Calculated properties

Stillinger-Weber (force field) gives tetragonal Zn2HgCdTe4 (P-42m) a lowest optical-branch frequency at the BZ center (negative for an imaginary mode) of 65.01 cm⁻¹.
SevenNet-l3i5 (machine-learned potential) predicts that CaTl2Br4 (C2/m) has a lowest optical-branch frequency at the BZ center (negative for an imaginary mode) of 20.68 cm⁻¹.
PBEsol gives triclinic AlRbBr6 (P1) a lowest optical-branch frequency at the BZ center (negative for an imaginary mode) of 18.11 cm⁻¹, an average high-frequency dielectric constant of 3.002 and an isotropically averaged refractive index n(λ → ∞) of 1.733.
SOGGA11 gives tetragonal Sn2BeMgAs4 (I-4) a lowest optical-branch frequency at the BZ center (negative for an imaginary mode) of 45.19 cm⁻¹.
HSE06 predicts that YVO4 (I41/amd) has a lowest optical-branch frequency at the BZ center (negative for an imaginary mode) of 105.3 cm⁻¹.
r²SCAN predicts that rhombohedral Zn5SSe2Te2 (R3m) has a lowest optical-branch frequency at the BZ center (negative for an imaginary mode) of 33.32 cm⁻¹, an average κ_L at 300 K of 8.852 W/(m K), a κ_L (⊥ c, 300 K) of 9.953 W/(m K) and a directionally averaged lattice thermal conductivity at 300 K without isotope scattering of 9.178 W/(m K).
PET-MAD-S 1.6 (machine-learned potential) gives orthorhombic Mg2RaS2O (Immm) a lowest optical-branch frequency at the BZ center (negative for an imaginary mode) of -75.85 cm⁻¹.
PBEsol gives orthorhombic ordered In0.5Ga0.5Pd (Cmcm) a lowest optical-branch frequency at the BZ center (negative for an imaginary mode) of 37.49 cm⁻¹.
PBEsol predicts that orthorhombic Cd2PbS3 (Imm2) (+4.5% strain along [001], no Poisson relaxation) has a lowest optical-branch frequency at the BZ center (negative for an imaginary mode) of 34.57 cm⁻¹, an average high-frequency dielectric constant of 6.535 and an isotropically averaged refractive index n(λ → ∞) of 2.556.
r²SCAN gives AuCuAl2Te4 (I-42m) a lowest optical-branch frequency at the BZ center (negative for an imaginary mode) of 36.46 cm⁻¹.
PBEsol gives orthorhombic Bi2CdCa2 (Cmc2_1) (cell parameters taken from Sr2CdBi2) a lowest optical-branch frequency at the BZ center (negative for an imaginary mode) of 35.85 cm⁻¹.
r²SCAN predicts that rhombohedral Zn2Cd2S3Te (R3m) (under biaxial strain of -1% in the (0001) plane) has a lowest optical-branch frequency at the BZ center (negative for an imaginary mode) of 21.89 cm⁻¹.
HISS gives Cr3Si-type HgTi3 a lowest optical-branch frequency at the BZ center (negative for an imaginary mode) of 103.0 cm⁻¹.
HSE06 gives monoclinic NbCuO3 (C2/m) (under biaxial strain of +2% in the (001) plane) a lowest optical-branch frequency at the BZ center (negative for an imaginary mode) of 36.31 cm⁻¹.
r²SCAN predicts that rhombohedral ordered Sn0.4Si0.4Ge0.2 (R3m) has a lowest optical-branch frequency at the BZ center (negative for an imaginary mode) of 38.32 cm⁻¹.
r²SCAN+D3(BJ)-ATM gives rhombohedral MoLi3O3F3 (R3) a lowest optical-branch frequency at the BZ center (negative for an imaginary mode) of 166.6 cm⁻¹, an average high-frequency dielectric constant of 2.866, an isotropically averaged refractive index n(λ → ∞) of 1.693 and a linear birefringence (e-ray index minus o-ray index) of -0.137.
PBEsol gives tetragonal PtMgSrGe2 (I-4m2) (under biaxial strain of +1.5% in the (001) plane) a lowest optical-branch frequency at the BZ center (negative for an imaginary mode) of 66.33 cm⁻¹.
rVV10 gives tetragonal Nb4Si3GeS4 (I-42m) (cell parameters taken from Nb4Si3GeSe4) a lowest optical-branch frequency at the BZ center (negative for an imaginary mode) of 100.2 cm⁻¹.
r²SCAN+D3(BJ) predicts that InSBr (Pmn21) has a lowest optical-branch frequency at the BZ center (negative for an imaginary mode) of 35.65 cm⁻¹.
PBEsol predicts that tetragonal Cu2Ru4NbTa (I4/mmm) has a lowest optical-branch frequency at the BZ center (negative for an imaginary mode) of 77.42 cm⁻¹.
rVV10 predicts that orthorhombic CCl2F2 (Fdd2) (1.5 GPa) has a lowest optical-branch frequency at the BZ center (negative for an imaginary mode) of 12.20 cm⁻¹.
PET-OMAD-S (machine-learned potential) predicts that trigonal SnGe5Se5Te (P3m1) (1 GPa) has a lowest optical-branch frequency at the BZ center (negative for an imaginary mode) of 33.84 cm⁻¹.
PBEsol predicts that Pb3O4 (Pbam) has a lowest optical-branch frequency at the BZ center (negative for an imaginary mode) of 30.11 cm⁻¹.
PBEsol gives monoclinic NbAlO4 (under biaxial strain of -2% in the (001) plane) a lowest optical-branch frequency at the BZ center (negative for an imaginary mode) of 129.1 cm⁻¹, an average high-frequency dielectric constant of 4.173 and an isotropically averaged refractive index n(λ → ∞) of 2.043.
SevenNet-0 (machine-learned potential) gives rhombohedral LaSrPS (R3m) a lowest optical-branch frequency at the BZ center (negative for an imaginary mode) of 78.16 cm⁻¹.
r²SCAN gives hexagonal SnZnCa (P6_3mc) (0.5 GPa) a lowest optical-branch frequency at the BZ center (negative for an imaginary mode) of 91.24 cm⁻¹.
PBEsol predicts that MnPt5 (Cmmm) (+1% biaxial strain in the (010) plane) has a lowest optical-branch frequency at the BZ center (negative for an imaginary mode) of 99.47 cm⁻¹.
MACE-MPA-0 (machine-learned potential) predicts that rhombohedral TaLiSe3 (R3c) (remark: doubtful: the cells may differ in a second way, such as a distortion that only some of them made, so their differences needn't come from the stated change) has a lowest optical-branch frequency at the BZ center (negative for an imaginary mode) of 28.99 cm⁻¹.
HSE06 gives stannite-type SnZnAg2S4 a lowest optical-branch frequency at the BZ center (negative for an imaginary mode) of 49.58 cm⁻¹.
PBEsol predicts that tetragonal ZrSc3 (P4/mmm) has a lowest optical-branch frequency at the BZ center (negative for an imaginary mode) of 102.5 cm⁻¹, a phonon-limited in-plane resistivity ρ_ab at 300 K of 59.15 μΩ cm, a phonon contribution to the c-axis resistivity at 300 K of 75.57 μΩ cm, an electron-phonon interaction constant lambda of 0.707 and an electron MFP at 300 K of 2.020 nm.
HSE06 predicts that AuAl (P213) (on the lattice of PdAl) has a lowest optical-branch frequency at the BZ center (negative for an imaginary mode) of 58.88 cm⁻¹.
r²SCAN gives rutile SnO2 (P4_2/mnm) (+1.6% strain along [110], no Poisson relaxation) a lowest optical-branch frequency at the BZ center (negative for an imaginary mode) of 129.1 cm⁻¹.